DFT results

Compound, Space group, System, Functional, Remark, Result, measured
SC16 GaAs, Pa-3, -, r²SCAN, -, rigidity modulus 52 GPa; Young's modulus E 124 GPa, "GaAs (F-43m): shear modulus = 46.6 GPa, Young's modulus = 116 GPa"
NaSe2Si, C2/m, -, r²SCAN, -, density 3.10 g/cm3; energy relative to competing phases -15 meV per atom; cohesive energy 3.59 eV atom⁻¹, -
(112)-oriented Al2GeTi surface, I-4m2, slab: large, RPBE, relaxed again to a volume 9% larger than its try's, RPBE adsorption energy of Cl -1.56 eV; OH adsorption energy (RPBE) -1.25 eV; ΔE_Cl* − ΔE_OH* from RPBE -0.31 eV, -
AgAlMg2S4, I-4, -, HSE, -, calculated energy band gap 3.46 eV, -
(101)-oriented H6LuRb3 surface, P21/c, -, r²SCAN, -, depth of the valence band maximum below the vacuum level in semilocal DFT 4.12 eV; electron affinity at the semilocal level 0.67 eV, -
AlLa3O6, Cmc21, -, r²SCAN+rVV10, -, formation energy from the elements -3.67 eV atom⁻¹, -
CoNb2OsSn2, I-42d, -, r²SCAN, the magnetic order is undecided, magnetic moment 0.11 μB/atom, -
Ta3Mo2Ni4, I4/mmm, -, r²SCAN, -, volume per atom 14.1 Å³/atom, -
Ga3InS5, P21, -, r²SCAN+rVV10, -, density 3.89 g/cm3; cohesive energy 3.75 eV atom⁻¹, -
AlCu, P213, -, r²SCAN, -, magnetic moment 0.00 μB/atom, -
BO2Sc2, R-3m, -, r²SCAN, -, weighted surface energy of the Wulff shape 0.49 J/m²; surface area fraction of the dominant form on the equilibrium crystal shape 78 %; Wulff shape flatness 6.76; elongation of the equilibrium crystal habit 1; ECS sphericity 0.53; 5 nm particle formation energy -2.680 eV atom⁻¹, -
(0001)-oriented Pd6SiSr2 surface, R-3m, -, r²SCAN, -, γ_surf 1.13 J/m², -